First-principles data

Ta2Se in No. 129, (001) plane strained biaxially by +1% by vdW-DF → mean density of states in a window of roughly ±0.2 eV centred on E_F 0.685 states/eV per atom, ΔE vs. the undeformed cell 3.320 meV atom⁻¹, average in-plane stress (σ_xx + σ_yy)/2 (tensile > 0) 2.630 GPa
TaNbWRu in P4mm by r2SCAN → mean density of states in a window of roughly ±0.2 eV centred on E_F 0.391 states/eV per atom, mean carrier speed at the Fermi energy 4.083 10⁵ m/s, free-carrier plasma energy averaged over all directions 4.129 eV, intraband plasma frequency ω_p (E ∥ ab) 4.240 eV, free-carrier plasma energy in the c direction 3.899 eV, product of resistivity and electron mean free path, averaged over directions 17.17 10⁻¹⁶ Ω m²
TiNbMoAl in No. 99 by r2SCAN+SOC → mean density of states in a window of roughly ±0.2 eV centred on E_F 0.471 states/eV per atom, mean carrier speed at the Fermi energy 2.883 10⁵ m/s
Ti5Pd in No. 65 by HSE06 → mean density of states in a window of roughly ±0.2 eV centred on E_F 0.885 states/eV per atom
RuSeF in No. 156, lattice parameters set to RuSF values by LDA → mean density of states in a window of roughly ±0.2 eV centred on E_F 0.952 states/eV per atom, mean carrier speed at the Fermi energy 1.274 10⁵ m/s, degree of spin polarisation around E_F -85.68 %, largest single-site spin moment (m_max) 0.734 Bohr magnetons
ordered Hf0.5Zr0.5SnAs in No. 99 by PBEsol → mean density of states in a window of roughly ±0.2 eV centred on E_F 0.428 states/eV per atom, free-carrier plasma energy averaged over all directions 4.952 eV, intraband plasma frequency ω_p (E ∥ ab) 5.444 eV, free-carrier plasma energy in the c direction 3.781 eV, product of resistivity and electron mean free path, averaged over directions 14.43 10⁻¹⁶ Ω m², resistivity–mean free path product in the basal plane 12.35 10⁻¹⁶ Ω m²
Pd3WSe5 in No. 146 by r2SCAN → mean density of states in a window of roughly ±0.2 eV centred on E_F 0.478 states/eV per atom, C11 127.3 GPa, C12 74.78 GPa, C13 58.43 GPa, C33 108.0 GPa, C44 -7.03 GPa
NiSn2 in No. 225 by PBEsol (remark: doubtful) → mean density of states in a window of roughly ±0.2 eV centred on E_F 0.402 states/eV per atom, mean carrier speed at the Fermi energy 8.447 10⁵ m/s
Ti3Ru2Cu in No. 123 by PBEsol → mean density of states in a window of roughly ±0.2 eV centred on E_F 0.716 states/eV per atom, Hill shear modulus 83.76 GPa, VRH-averaged elastic modulus E 220.0 GPa, C11 340.3 GPa, C12 136.6 GPa, C13 142.8 GPa
Si5C3Ge2 in No. 119 by HSE06 → mean density of states in a window of roughly ±0.2 eV centred on E_F 0.129 states/eV per atom
Pd4PtAg4 in No. 139, -1% strain applied along the [001] axis by r2SCAN → mean density of states in a window of roughly ±0.2 eV centred on E_F 0.457 states/eV per atom, ΔE vs. the undeformed cell 0.249 meV atom⁻¹, uniaxial normal stress (compression negative) -0.634 GPa
Pt3CuAl2 in No. 156, (0001) plane strained biaxially by +1.2% by LDA (VWN) → mean density of states in a window of roughly ±0.2 eV centred on E_F 0.487 states/eV per atom
PdIn in No. 221 by r2SCAN → mean density of states in a window of roughly ±0.2 eV centred on E_F 0.310 states/eV per atom, mean carrier speed at the Fermi energy 11.15 10⁵ m/s
TaRhCo in No. 194, (0001) plane strained biaxially by -1.5% by HSE06 → mean density of states in a window of roughly ±0.2 eV centred on E_F 0.617 states/eV per atom, ΔE vs. the undeformed cell 11.29 meV atom⁻¹, average in-plane stress (σ_xx + σ_yy)/2 (tensile > 0) -9.305 GPa
Ni3In2Sb in P6/mmm by r2SCAN+SOC → mean density of states in a window of roughly ±0.2 eV centred on E_F 0.655 states/eV per atom
BaAgSi in P63/mmc by BLYP → mean density of states in a window of roughly ±0.2 eV centred on E_F 0.942 states/eV per atom